Calculated properties

alpha-cristobalite SiO₂ (101) surface carrying 4.9 × 10¹⁴ single silanols/cm², band of the O-H stretch of weakly hydrogen-bonded OH bonded to Si (one mode per cell) at the reacting site after the step O-SiMe3* + Sn(NMe2)4 → O-Sn(NMe2)3* + SiMe3(NMe2) (earlier: SiMe3(NMe2) binds at O-H and loses NMe2 as HNMe2), A_cell = 1.6 nm²; rev-vdW-DF2 (remark: the product may have lower forms); mean internuclear distance r of the bonds taking part in the stretch 0.980 Å